Computed values

Mg substituting for Ru in amorphous Ru₅₀Ti₅₀, mean over sites
functional: r²SCAN
remark: this method missed its lab check; a learned potential made the glass; only 2 sites gave a value; sites were chosen for an easy hop of the host's atom
activation energy offset from ruthenium self-diffusion by vacancy hopping (migration energy difference minus vacancy binding energy): -0.08 eV

Ga substituting for Ru in amorphous Ru₈₀P₂₀, mean over sites
functional: PBEsol on r2SCAN geometries
remark: the same calculation in r2SCAN missed its lab check; a learned potential made the glass; some hops end in hardly any well; sites were chosen for an easy hop of the host's atom
activation energy offset from ruthenium self-diffusion by vacancy hopping (migration energy difference minus vacancy binding energy): -0.88 eV